DFT results

SiH2Cl2 adsorbed on a silicon-terminated TaSi2(10-12) slab precovered with 6.5 iodine atoms per nm², slab cell with a surface area of 1.53 nm² by rev-vdW-DF2 (remark: the surface itself rearranges; an adsorbed state may be short-lived; it may split as it lands; the search may have missed a lower arrangement of the layer) → d(Cl–Si) in the adsorbate 2.06 angstrom, d(Si–H) in the adsorbate 1.48 angstrom